CaAuZn3 in Cmcm, (110) slab, 10.2-Å-thick slab | DFT-r2SCAN | density of states N(E) averaged over approximately EF ± 0.2 eV 0.430 states/eV per atom
VZrCN in R-3m, (11-20) slab, 6.2-Å-thick slab | DFT (LDA) | density of states N(E) averaged over approximately EF ± 0.2 eV 0.590 states/eV per atom
Np2Ni2In in P4/mbm | DFT-PBEsol (remark: not the ground state) | density of states N(E) averaged over approximately EF ± 0.2 eV 3.121 states/eV per atom | spin polarization near EF 77.29 % | maximum local spin moment 3.145 Bohr magnetons
Zr5TiZn6 in Cmmm, (010) slab, 13.8-Å-thick slab | DFT-PBEsol | density of states N(E) averaged over approximately EF ± 0.2 eV 0.746 states/eV per atom
LaPtGe3 in I4mm, (100) surface, 4.5 Å film | DFT-r2SCAN | density of states N(E) averaged over approximately EF ± 0.2 eV 0.431 states/eV per atom
Ti2Ru3Ga in P4/mmm | DFT-PBEsol | density of states N(E) averaged over approximately EF ± 0.2 eV 0.403 states/eV per atom | G_VRH 106.0 GPa | Hill-averaged Young's modulus 276.1 GPa | elastic stiffness coefficient c11 408.2 GPa | elastic stiffness coefficient c12 144.5 GPa | elastic stiffness coefficient c13 147.8 GPa
Sc4CNO2 in I4/mmm, (100) slab, 9.0-Å-thick slab | vdW-DF-C09 | density of states N(E) averaged over approximately EF ± 0.2 eV 0.162 states/eV per atom
Mg5Bi in R32 | r²SCAN+D3(BJ)-ATM | density of states N(E) averaged over approximately EF ± 0.2 eV 0.454 states/eV per atom
NbPd2, film, in (110) orientation,, ~9 Å thick, outermost Nb replaced by Hf | DFT-HSE06 | density of states N(E) averaged over approximately EF ± 0.2 eV 0.408 states/eV per atom
CaTi2Ir2 in I4/mmm | r²SCAN+SOC | density of states N(E) averaged over approximately EF ± 0.2 eV 0.686 states/eV per atom
Sc4Au2AgGa in R-3m, (11-20) surface, 7.1 Å film | DFT-HSE06 | density of states N(E) averaged over approximately EF ± 0.2 eV 0.495 states/eV per atom
CoPt8 in I4/mmm, (100) slab, 4.1-Å-thick slab | vdW-DF2 | density of states N(E) averaged over approximately EF ± 0.2 eV 1.829 states/eV per atom | maximum local spin moment 1.887 Bohr magnetons
CoAl5 in P-3m1 | LDA+SOC | density of states N(E) averaged over approximately EF ± 0.2 eV 0.486 states/eV per atom | maximum local spin moment 0.497 Bohr magnetons | largest orbital moment magnitude on any atom 0.017 Bohr magnetons
Sc3FeIn3Ge2 in P-62m, (10-10) slab, 6.1-Å-thick slab | DFT-HSE06 | density of states N(E) averaged over approximately EF ± 0.2 eV 0.239 states/eV per atom | spin polarization near EF -13.89 % | maximum local spin moment 2.796 Bohr magnetons
CaPdBi in F-43m | r²SCAN-L | density of states N(E) averaged over approximately EF ± 0.2 eV 0.721 states/eV per atom | average vF 4.676 10⁵ m/s
IrPt3 in P4/nmm, (100) slab, 5.5-Å-thick slab | DFT-HSE06 (remark: doubtful) | density of states N(E) averaged over approximately EF ± 0.2 eV 0.942 states/eV per atom
Hf2TiCrN4 in I-4m2, (100) slab, 10.9-Å-thick slab | WC | density of states N(E) averaged over approximately EF ± 0.2 eV 0.371 states/eV per atom | spin polarization near EF 14.38 % | maximum local spin moment 3.365 Bohr magnetons
MgSc2Ir in P4/mmm, (110) slab, 17.6-Å-thick slab | DFT-r2SCAN (remark: doubtful) | density of states N(E) averaged over approximately EF ± 0.2 eV 0.562 states/eV per atom
GaSb in R-3m, (0001) surface, 14.2 Å film | DFT-PBEsol | density of states N(E) averaged over approximately EF ± 0.2 eV 0.637 states/eV per atom
Pd2In3, (100) film, about 11 Å thick, with Tl for the outermost In | DFT-r2SCAN | density of states N(E) averaged over approximately EF ± 0.2 eV 0.333 states/eV per atom
PtAgBi2 in P-3m1 | WC | density of states N(E) averaged over approximately EF ± 0.2 eV 0.364 states/eV per atom | average vF 7.464 10⁵ m/s
orthorhombic MnCoGe, (001) slab, 10.5-Å-thick slab | DFT-r2SCAN | density of states N(E) averaged over approximately EF ± 0.2 eV 0.471 states/eV per atom | spin polarization near EF 4.64 % | maximum local spin moment 3.790 Bohr magnetons
V2Fe in P-3m1, (10-10) slab, 14.0-Å-thick slab | r²SCAN+rVV10 | density of states N(E) averaged over approximately EF ± 0.2 eV 0.725 states/eV per atom
RhIn2 in I4/mcm | DFT-PBEsol | density of states N(E) averaged over approximately EF ± 0.2 eV 0.491 states/eV per atom | G_VRH 40.53 GPa | Hill-averaged Young's modulus 106.5 GPa | elastic stiffness coefficient c11 136.4 GPa | elastic stiffness coefficient c12 98.37 GPa | elastic stiffness coefficient c13 57.81 GPa
Co2Pt2NiAl in P4mm, (110) slab, 5.7-Å-thick slab | DFT (LDA) | density of states N(E) averaged over approximately EF ± 0.2 eV 1.435 states/eV per atom | spin polarization near EF -57.46 % | maximum local spin moment 1.997 Bohr magnetons
BaPtGa in P213, (001) slab, 3.4-Å-thick slab | DFT-r2SCAN (remark: doubtful) | density of states N(E) averaged over approximately EF ± 0.2 eV 0.647 states/eV per atom
Zr2Zn3 in Fdd2, (100) slab, 9.3-Å-thick slab | DFT-HSE06 | density of states N(E) averaged over approximately EF ± 0.2 eV 0.866 states/eV per atom
Co2PtNi4 in Imm2, (100) slab, 3.8-Å-thick slab | DFT-r2SCAN | density of states N(E) averaged over approximately EF ± 0.2 eV 0.906 states/eV per atom | spin polarization near EF -66.42 % | maximum local spin moment 2.239 Bohr magnetons
Fe2HfSi2 in Pbcm, (010) slab, 6.9-Å-thick slab | DFT-r2SCAN (remark: doubtful) | density of states N(E) averaged over approximately EF ± 0.2 eV 0.484 states/eV per atom | spin polarization near EF 23.48 % | maximum local spin moment 2.127 Bohr magnetons
Cu5Si in P-62m | DFT-HSE06 | density of states N(E) averaged over approximately EF ± 0.2 eV 0.256 states/eV per atom
Nb3B4 in Immm, (010) surface, 8.2 Å film | DFT-r2SCAN | density of states N(E) averaged over approximately EF ± 0.2 eV 0.494 states/eV per atom
YZn2Ga2 in P4/nmm, (100) surface, 8.1 Å film | r²SCAN+SOC | density of states N(E) averaged over approximately EF ± 0.2 eV 0.409 states/eV per atom